## reaction Ru(acac)2(CO)2* → Ru(acac)(CO)2* + acac* on Ru(0001), acac: acetylacetonate
harmonic transition-state theory on optB88-vdW//rev-vdW-DF2 results
remark: the same calculation in rev-vdW-DF2 missed its lab check on barriers; DFT didn't follow the whole path
log₁₀ of the forward rate constant kf (s⁻¹) at 200 °C: 6.5
log₁₀ of the forward rate constant kf (s⁻¹) at 300 °C: 7.7
log₁₀ of the forward rate constant kf (s⁻¹) at 400 °C: 8.6
log10 of the site-normalized backward rate constant in s⁻¹ at unit coverages, 300 °C: -4.5
log10 of the probability of reaction per surface impingement from the gas at 300 °C: 0.0

## the reaction HN(CH3)2* → N(CH3)2* + H* on Mo(111)
harmonic transition-state theory on r²SCAN+rVV10//rev-vdW-DF2 results
remark: the same calculation in rev-vdW-DF2 missed its lab check on barriers
log₁₀ of the forward rate constant kf (s⁻¹) at 200 °C: 6.4
log₁₀ of the forward rate constant kf (s⁻¹) at 300 °C: 7.6
log₁₀ of the forward rate constant kf (s⁻¹) at 400 °C: 8.4
log10 of the site-normalized backward rate constant in s⁻¹ at unit coverages, 300 °C: -0.3
log10 of the probability of reaction per surface impingement from the gas at 300 °C: 0.0